DFT results

When the reaction Al(CH3)(Cp)* → Al(Cp)* + CH3* on Al/Co-terminated CoAl(110) is calculated with harmonic transition-state theory on rev-vdW-DF2 (remark: this method missed its lab check on barriers), the log10 of the forward rate constant in s⁻¹ (200 °C) is 1.1, the log10 of the forward rate constant in s⁻¹ (300 °C) is 2.9, the log10 of the forward rate constant in s⁻¹ (400 °C) is 4.2 and the log10 of the backward rate constant in s⁻¹ (300 °C, per site at unit coverages) is 4.6.